Calculated properties

[r²SCAN] monoclinic ZrO2 (#14), zirconium-site hafnium adjacent to a vacancy on the zirconium sublattice (remark: Hf_Zr–v_Zr can rearrange into a lower defect): metastable transition level above valence band (-2/-3) = 1.29 eV, metastable transition level above valence band (-3/-4) = 1.05 eV
[r²SCAN] ferroelectric orthorhombic HfO2, hafnium-site magnesium adjacent to hafnium-site silicon: metastable transition level above valence band (-1/-2) = 0.66 eV
[HSE06] α-quartz GeO2 (P3121), F on O's site next to F on O's site: metastable transition level above valence band (+2/+1) = 3.75 eV, metastable transition level below conduction band (+2/+1) = 1.71 eV, metastable transition level above valence band (+1/0) = 2.53 eV, metastable transition level below conduction band (+1/0) = 2.94 eV, metastable transition level above valence band (-1/-2) = 4.96 eV, metastable transition level below conduction band (-1/-2) = 0.51 eV
[HSE06] cubic In2O3, oxygen-site carbon adjacent to a hydrogen interstitial (remark: the host may rearrange around C_O–H_i(+3)): metastable transition level above valence band (+4/+3) = 1.35 eV, metastable transition level below conduction band (+4/+3) = 1.25 eV, metastable transition level above valence band (+3/+2) = 2.37 eV, metastable transition level below conduction band (+3/+2) = 0.23 eV
[HSE06] diamond (C), magnesium on a lattice site adjacent to sulfur on a lattice site: metastable transition level above valence band (0/-1) = 5.25 eV, metastable transition level below conduction band (0/-1) = 0.06 eV, metastable transition level above valence band (-1/-2) = 5.24 eV, metastable transition level below conduction band (-1/-2) = 0.07 eV
[r²SCAN] monoclinic InGaZnO4 (#10), antisite zinc on the gallium sublattice adjacent to a vacancy on the indium sublattice, alloy with ordered site occupancy (remark: Zn_Ga–v_In can rearrange into a lower defect): metastable transition level above valence band (-2/-3) = 0.76 eV
[r²SCAN] α-Al2O3, aluminum-site carbon adjacent to aluminum-site yttrium (remark: C_Al–Y_Al(-3) can rearrange into a lower defect; C_Al–Y_Al(-3) is lower with its parts further apart; C_Al–Y_Al(-3) has rearranged away from the named sites): metastable transition level above valence band (-2/-3) = 5.48 eV
[PBE0] monoclinic Ga2O3, gallium-site calcium adjacent to a vacancy on the gallium sublattice (remark: Ca_Ga–v_Ga can rearrange into a lower defect): metastable transition level above valence band (-1/-2) = 2.89 eV
[r²SCAN] alpha-quartz SiO2 (P3221), Ga on Si's site next to interstitial Na (remark: the host may rearrange around Ga_Si–Na_i(-2); Ga_Si–Na_i(-2) may not be converged; some electrons of Ga_Si–Na_i(-2) may be the host's own): metastable transition level above valence band (-1/-2) = 3.50 eV
[r²SCAN] wurtzite ZnO (P63mc), F on O's site next to Sn on Zn's site: metastable transition level above valence band (+3/+2) = 0.83 eV, metastable transition level above valence band (+2/+1) = 0.11 eV
[HSE06] HfZrO4 (Pc), Mg on Hf's site next to Mg on Hf's site, an ordered alloy (remark: the host may rearrange around Mg_Hf–Mg_Hf(-2)): metastable transition level above valence band (-1/-2) = 1.13 eV, metastable transition level below conduction band (-1/-2) = 4.46 eV, metastable transition level above valence band (-2/-3) = 2.30 eV, metastable transition level below conduction band (-2/-3) = 3.28 eV
[HSE06] beta-Si3N4 (#176), silicon-site hafnium adjacent to antisite silicon on the nitrogen sublattice: metastable transition level above valence band (+2/+1) = 1.43 eV, metastable transition level below conduction band (+2/+1) = 4.35 eV